Simulation summary

According to CCSD(T)//ωB97X-D3(BJ), gaseous RuCpMe (name: (cyclopentadienyl)(methyl)ruthenium) (remark: not checked against measurements; a ground state's spin is unsure) has an AEA of 0.36 eV and a vertical photodetachment energy of the anion of 0.58 eV.
According to DFT (r2SCAN), interstitial O in amorphous In-Zn oxide (In:Zn = 1:2) (at a site where it rests at charge 0 as a peroxide ion, with O bonded to Zn at 2.04 Å, Zn at 2.05 Å, Zn at 2.11 Å, and O bonded to Zn at 2.01 Å, Zn at 2.02 Å) (remark: a learned potential made the glass; not checked against measurements, and a related check on crystals missed; a single hole may be bound too weakly; one site in one model; in a larger cell the conduction band may take its electrons) has a correlation energy U including structural relaxation of -0.26 eV.
According to hybrid DFT (HSE06), a C atom occupying an Al lattice site paired with interstitial O (C(Al)–O(i)) in α-Al2O3 (charge +2, spin 1/2, about C1 symmetry, nucleus: O with 3 Al at 1.86 to 1.93 Å and 1 O at 2.08 Å, with the most spin) has a ¹⁷O principal hyperfine coupling constant (smallest in magnitude) of 56.7 MHz, a principal component of A(¹⁷O) with the second-largest magnitude of 57.1 MHz, a largest-magnitude principal value of the ¹⁷O hyperfine tensor of -312 MHz and an A_iso^core(¹⁷O) of 103 MHz.
At the ωB97X-D3(BJ) level, gaseous RuH4⁺ (doublet, rearranged, cation of: ruthenium tetrahydride) shows a shortest Ru–H interatomic distance of 1.645 Å.
According to DD-PBE0 on HSE06 geometries, a vacant N site paired with a H interstitial defect (Va(N)–H(i)) in β-Si3N4 (charge -3, spin 1/2, on the N site with 3 Si at a mean 1.74 Å, about Cs symmetry, nucleus: Si with 4 N at 1.71 to 1.75 Å, 5.01 Å from the atom with the most spin, mean of 2 alike) (remark: the isotropic part lacks core polarization) has a ²⁹Si isotropic hyperfine coupling constant of -60.5 MHz and an anisotropic part b of the silicon-29 hyperfine interaction (where A∥ = a + 2b) of -2.57 MHz.
At the ωB97M-V//ωB97X-D3(BJ) level, the gas-phase dissociation GeMe2Cl⁺ → GeMeCl⁺ + CH3 (remark: not checked against measurements) shows a dissociation energy D_0 of 3.55 eV.
At the rev-vdW-DF2 level, the reaction Co(EtCp)2* → Co(cyclo[C(CHCH3)CHCHCHCH])(EtCp)* + H* on Si-terminated CoSi2(111) (remark: the barrier may be too low, as DFT didn't follow the whole path) shows a length of the breaking C-H bond in the transition state of 1.86 Å, a TS imaginary mode frequency with a frozen slab (absolute value) of 260 cm-1, a q_Bader(ads) at the TS of -0.28 e and a change in forward activation energy on including zero-point energy of -0.23 eV.
At the DFT (r2SCAN) level, tetragonal (P42/nmc) ZrO2 with Ti on 3.12% of the cation sites (stress-free, one quasi-random Zr31TiO64 cell) (remark: not checked against measurements) shows an average high-frequency dielectric constant ε_∞ of 5.11.